Computed values

## baddeleyite (zirconium oxide), S<sub>O</sub> center, charge -1, spin 1/2, on the O site with 3 Zr at a mean 2.09 Å, about C1 symmetry, nucleus: Zr with 7 O at 2.03 to 2.32 Å, 4.0 Å from the atom with the most spin
r²SCAN on HSE06 geometries results
remark: hardly checked against measurements for such a metal; the orbital term is left out, and may be large; the isotropic part lacks core polarization; in a test radical the isotropic part was over 25% off the all-electron value
⁹¹Zr dipolar hyperfine term T (A∥ = a<sub>iso</sub> + 2T): 0.99 MHz